Task: estimate the PBEsol on HSE06 geometries result for Au on Si's site next to N on Si's site in diamond cubic Si in Fd-3m (charge +1, spin 1/2, about C1 symmetry, nucleus: Si with 4 Si at 2.35 to 2.36 Å, 3.76 Å from the atom with the most spin) (remark: the isotropic part lacks core polarization).
Answer: Si-29 contact hyperfine constant -16.1 MHz and anisotropic ²⁹Si hyperfine constant b (A∥ = a + 2b) -4.30 MHz

Task: estimate the hybrid DFT (HSE06) result for Ge on Si's site next to a vacancy of O in α-quartz SiO2 in P3221 (charge -1, spin 1/2, about C1 symmetry, nucleus: Si with 3 O at 1.64 to 1.66 Å and 1 Ge at 2.62 Å, 2.62 Å from the atom with the most spin) (remark: a lower, rearranged state exists; the isotropic part lacks core polarization).
Answer: Si-29 contact hyperfine constant -963 MHz and anisotropic ²⁹Si hyperfine constant b (A∥ = a + 2b) -32.8 MHz

Task: estimate the PBEsol on HSE06 geometries result for a vacancy–F defect pair (Vac_Si–F_C) in 4H-SiC (4H polytype, charge 0, spin 1/2, on the hexagonal site of C and the quasi-cubic site of Si, about C1 symmetry, nucleus: Si with 4 C at 1.83 to 1.90 Å, 1.83 Å from the atom with the most spin, the highest in isotropic coupling's size of 3 such) (remark: the isotropic part lacks core polarization).
Answer: Si-29 contact hyperfine constant 21.2 MHz and anisotropic ²⁹Si hyperfine constant b (A∥ = a + 2b) 0.47 MHz

Task: estimate the DD-PBE0 on HSE06 geometries result for a C interstitial in beta-Si3N4 (charge +1, spin 1/2, about C1 symmetry, nucleus: Si with 4 N at 1.70 to 1.74 Å, 2.42 Å from the atom with the most spin) (remark: the isotropic part lacks core polarization).
Answer: Si-29 contact hyperfine constant -62.9 MHz and anisotropic ²⁹Si hyperfine constant b (A∥ = a + 2b) -3.63 MHz